Compound	Functional	Energy change from the start [eV]
SiC: 4H-SiC with 2 Cl and 1 H added, in charge state +2, structure 2cd010	r2SCAN meta-GGA	-2.30
TiN: the TiN(001) surface with 1 N and 4 O added, structure 96cb8f	PBEsol	-7.18
BN: monolayer hexagonal BN with 2 O added, and 1 B and 2 N removed, structure 957f96	PBEsol	-2.38
GaN: GaN with 1 C, 1 Mg and 1 H added, and 1 Ga and 1 N removed, in charge state −1, structure 5e4e42	PBEsol	-0.42
Si: silicon with 2 C and 1 H added, and 2 Si removed, in charge state +1, structure d29204	PBEsol	-2.17
HfO2: monoclinic HfO2 with 2 Al and 2 H added, and 2 Hf and 1 O removed, in charge state +2, structure ff20cb	PBEsol	-0.95
SiO2: α-quartz with 1 N and 3 O added, in charge state −1, structure 547f83	r2SCAN meta-GGA	-8.18
Al2O3: α-Al2O3 with 1 Mg and 2 H added, and 1 Al removed, in charge state +1, structure eb7d6f	PBEsol	-0.28
ZrO2: monoclinic ZrO2 with 2 C and 1 Y added, and 1 Zr removed, in charge state −1, structure 134a9f	PBEsol	-0.54
Cu: the Cu(111) surface with 2 C and 3 O added, structure 95de7a	PBEsol	-1.11
Ge: the Ge(001) surface with 1 Cl, 1 Ge, 1 S and 2 H added, structure d47fb9	PBEsol	-2.50
MoSe2: monolayer MoSe2 with 1 F, 1 Mo and 1 O added, and 1 Se removed, structure 8ea8a0	r2SCAN meta-GGA	-0.64